crystal & symmetry & method & result \\
\hline
ordered Sr$_{1.5}$Ca$_{1.5}$PCl$_{3}$ & I2$_{1}$3 & DD-RSH-CAM with spin-orbit coupling & calculated energy by which the lowest direct gap exceeds the band gap with the DD-RSH-CAM functional 0.00 eV \\
B$_{4}$BeFe$_{2}$Mn$_{2}$ & Immm & r2SCAN & largest atom-resolved magnetic moment 2.72 μB; J$_{s}$ 0.00 T; magnitude of the spin polarisation P at the Fermi energy 0.0 %; E(lowest non-FM order) − E(FM) -13.3 meV per magnetic atom \\